First-principles data

Within PBE, a neutral Zn-on-Cd antisite in CdZnSSe (space group Pmm2) (under +0.75% of biaxial strain in the (100) plane ({100} on the underlying tetragonal axes), 32-atom cell, from the pure elements) (remark: doubtful: it includes the strain energy of another functional's geometry) is found to have an E_form of -0.41 eV.

A neutral Ag vacancy in AgAl (space group P-6m2, No. 187) (36-atom cell, Al-rich) was studied in PBE, where its E_form equals 0.28 eV.